hydroxylated (-111) surface of monoclinic HfO$_2$ with 2.3 terminal OH/nm² and 2.3 bridging OH/nm², band of the umbrella of CH3 bonded to Si (3 modes per cell) at the reacting site after the step O-H* + SiMe3Cl → O-SiMe3* + HCl, lateral cell size 1.3 nm² by r²SCAN+rVV10 (remark: such values missed their lab check in r2SCAN+rVV10; the product may have lower forms) => lower end of the band's harmonic frequency range 1240 cm⁻¹, ω$_{harm}$ (highest mode of the band) 1269 cm⁻¹, ν̃_harm (E ⊥ surface) 1268 cm⁻¹, harmonic frequency ω as probed by a surface-parallel IR field 1249 cm⁻¹
Ge(001)(2×1)-H, band of the wag of GeH2 bonded to two Ge (mixed with the twist of GeH2 bonded to two Ge; 2 modes per cell) at the reacting site before the step H* + H* → H2(g) (with both atoms from the first of two neighbouring top atoms that aren't dimerised (GeH-H and GeH-H); each site atom also has an outer H), lateral cell size 2.6 nm² by r²SCAN+rVV10 => lower end of the band's harmonic frequency range 575 cm⁻¹, ω$_{harm}$ (highest mode of the band) 584 cm⁻¹